Computed values

Formula, Symmetry, Case, Theory, Remark, Result, experiment
tellurantimony (antimony telluride), -, Mg interstitial defect, r2SCAN+rVV10 with HSE06 band edges + a hydrogenic model with r2SCAN's band mass, "an unsure finite-size correction; a lower state may be missing; spin-orbit coupling matters here, and is left out; this method missed its lab check", E(2+/1+) - E_VBM 0.43 eV; E_CBM - E(2+/1+) 0.00 eV; E(1+/0) - E_VBM 0.43 eV; E_CBM - E(1+/0) 0.00 eV, -
wurtzite GaN, P63mc, interstitial W, r2SCAN with HSE06 band edges, "a lower state may be missing; spin-orbit coupling matters here, and is left out; less sure for a partly filled d or f shell; the host's gap may be too narrow", E(2+/0) - E_VBM 2.66 eV; E_CBM - E(2+/0) 0.55 eV, -
cubic yttrium oxide, No. 206, Cu interstitial defect, DD-RSH-CAM, a lower state may be missing; the carriers may be the host's own; less sure for a partly filled d or f shell; a charge may not be stable; the host's gap may be too wide; this method missed its lab check, E(3+/2+) - E_VBM 0.88 eV; E_CBM - E(3+/2+) 6.20 eV, -
rhombohedral barium titanate, -, H interstitial defect, DD-RSH-CAM, a lower state may be missing; not checked against measurements, E(1+/0) - E_VBM 3.86 eV; E_CBM - E(1+/0) 1.44 eV, -
monoclinic HZO, No. 4, "S incorporated on the O sublattice, ordered alloy structure, 2a position with a local environment of 2 Zr, 1 Hf and 1 O, site–neighbour distances averaging 2.21 Å", DD-RSH-CAM, a charge may not be stable, E(1-/2-) - E_VBM 6.08 eV; E_CBM - E(1-/2-) 0.66 eV, -
one Bi atom dissolved in the fluorosilicate dielectric (SiOF) with 7% F, -, "lowest-energy site per supercell, averaged over supercells", r2SCAN+rVV10 on r2SCAN geometries, not checked against measurements; the glass is a bond-switching model; inside a band, E(3+/2+) - E_VBM -0.07 eV, -
interstitial N inside the layer of free-standing monolayer WSi2N4, -, -, r2SCAN+rVV10, the same atoms are lower as another defect; such values missed their lab check, E(1+/0) - E_VBM -0.13 eV; E_CBM - E(1+/0) 2.37 eV; vacuum-referenced (+1/0) charge transition level -5.35 eV; E(0/1-) - E_VBM 0.83 eV; E_CBM - E(0/1-) 1.41 eV; vacuum-referenced (0/-1) charge transition level -4.38 eV, -
BN, F-43m, Ge on B's site, HSE06 + a hydrogenic model with r2SCAN's band mass, the host's gap may be too narrow; this method missed its lab check, E(1+/0) - E_VBM 5.68 eV; E_CBM - E(1+/0) 0.11 eV, -
α-alumina, No. 167, "pair made of C incorporated on the O sublattice and a vacant O site, charge-state-specific ground-state geometry", r²SCAN, its two charges lie on unlike sites or axes; not checked against measurements, E(1+/0) - E_VBM 3.29 eV; pressure coefficient of the (+1/0) charge transition level with respect to the valence band edge 2 meV/GPa; linear pressure coefficient of E_CBM − ε(+1/0) 47 meV/GPa, -
Zn on Mo's site in free-standing monolayer 2H-MoTe2, -, -, r2SCAN+rVV10 + spin-orbit coupling, such values missed their lab check, E(1-/2-) - E_VBM 1.24 eV; E_CBM - E(1-/2-) -0.21 eV; vacuum-referenced (-1/-2) charge transition level -3.70 eV, -
C interstitial inside the layer of free-standing monolayer 2H-WSe2, -, -, HSE, the same atoms are lower as another defect; such values missed their lab check, E(1+/0) - E_VBM -0.08 eV; E_CBM - E(1+/0) 2.16 eV; vacuum-referenced (+1/0) charge transition level -5.56 eV, -
germanium-I, -, "substitutional Ti atom, μ_tot(q = -1) = 1 μB, μ_tot(q = -2) = 2 μB, q = -1 in a metastable atomic configuration", r²SCAN, it has rearranged away from the named sites; a lower state was found; one charge would lose its carrier to a band; this level is far from its measurements; this method missed its lab check, E(1-/2-) - E_VBM 0.67 eV; E_CBM - E(1-/2-) -0.23 eV, "Ge (Fd-3m): defect level below the conduction band = 0.228 eV (for Ti, double acceptor, -/2-, substitutional, apparent activation energy, DLTS), defect level below the conduction band = 0.228 eV (for Ti, double acceptor -/2-, substitutional, apparent activation energy, DLTS)"
monoclinic ZrO2, P21/c, "Ge on Zr's site next to interstitial O, in its lowest form at each charge", HSE, not checked against measurements, E(1+/0) - E_VBM 1.21 eV; pressure coefficient of the (+1/0) charge transition level with respect to the valence band edge 30 meV/GPa; linear pressure coefficient of E_CBM − ε(+1/0) -34 meV/GPa, -
quartz-type germanium dioxide, -, Mo incorporated on the Ge sublattice, DD-RSH-CAM, less sure for a partly filled d or f shell; the host's gap may be too wide, E(2+/1+) - E_VBM 3.93 eV; E_CBM - E(2+/1+) 4.74 eV; E(1+/0) - E_VBM 5.18 eV; E_CBM - E(1+/0) 3.49 eV, -
4H-silicon carbide, -, "Be incorporated on the C sublattice, k configuration on the C sublattice, M(q = +4) = 0 μ_B, M(q = +3) = 1 μ_B", DD-r2SCAN, it has rearranged away from the named sites; an unsure charge correction, E(4+/3+) - E_VBM 0.81 eV; E_CBM - E(4+/3+) 2.69 eV, -
3R-molybdenum disulfide, -, Fe incorporated on the Mo sublattice, DD-RSH-CAM, less sure for a partly filled d or f shell; a charge may not be stable; this method missed its lab check, E(2-/3-) - E_VBM 1.21 eV; E_CBM - E(2-/3-) 0.17 eV, -
interstitial Co inside the layer in free-standing monolayer 1T-SnS2, -, -, r2SCAN+rVV10, "the same atoms are lower as another defect; a charge between them is left out, and may be lower; such values missed their lab check", E(2+/0) - E_VBM 0.61 eV; E_CBM - E(2+/0) 1.34 eV; vacuum-referenced (+2/0) charge transition level -6.50 eV, -
β-Ga2O3, C2/m, "As on O's site, on the O site with 3 Ga neighbours at a mean 1.91 Å, net spin 0 μB at charge +1 and 1 μB at charge 0, in a metastable form at charge +1", HISS, one charge is never the lowest (negative U); this method missed its lab check, E(1+/0) - E_VBM 3.52 eV; E_CBM - E(1+/0) 1.88 eV, -
Ru substitutional at the Pt site of freestanding single-layer 1T-PtSe2, -, -, dielectric-dependent range-separated hybrid r2SCAN, such values missed their lab check, E(1-/2-) - E_VBM 2.59 eV; E_CBM - E(1-/2-) -0.11 eV; vacuum-referenced (-1/-2) charge transition level -3.86 eV, -
K adsorbed on a freestanding phosphorene monolayer, -, -, r2SCAN+rVV10, depends on the cell's size; a carrier spreads over the cell; such values missed their lab check, E(1+/0) - E_VBM 0.59 eV; E_CBM - E(1+/0) 0.45 eV; vacuum-referenced (+1/0) charge transition level -4.61 eV, -
orthorhombic tantalum(V) nitride, No. 63, Si interstitial defect, DD-RSH-CAM + a hydrogenic model with r2SCAN's band mass, a lower state may be missing; this method missed its lab check, E(1+/0) - E_VBM 2.30 eV; E_CBM - E(1+/0) 0.00 eV, -
CdI2-type hafnium disulfide, -, Si interstitial defect, r2SCAN+rVV10 with HSE06 band edges, a lower state may be missing; the guest may have taken a host atom's site; not converged with the cell's size; a charge may not be stable, E(4+/2+) - E_VBM 0.73 eV; E_CBM - E(4+/2+) 1.12 eV, -
sphalerite zinc selenide, -, Br incorporated on the Se sublattice, DD-RSH-CAM + a hydrogenic model with r2SCAN's band mass, this method missed its lab check, E(1+/0) - E_VBM 3.06 eV; E_CBM - E(1+/0) 0.02 eV, -
Pb2ZrTiO6, R3m, Mo on Ti's site, HSE, less sure for a partly filled d or f shell; the host's gap is unsure, E(2+/1+) - E_VBM 2.13 eV; E_CBM - E(2+/1+) 1.80 eV, -